| Compound | Method | Ti-Cl distance (new bond in the first product) [Å] | Ti-Cl Mayer bond order (new bond in the first product) | Hirshfeld charge on the Ti in the first product [e] | Ti-F distance (new bond in the second product) [Å] | Ti-F Mayer bond order (new bond in the second product) | Hirshfeld charge on the Ti in the second product [e] |
|---|---|---|---|---|---|---|---|
| metathesis reaction TiF4 + TiCl4 → TiClF3 + TiCl3F in the gas phase | ωB97X-D3(BJ) | 2.17 | 1.12 | 0.74 | 1.73 | 1.03 | 0.52 |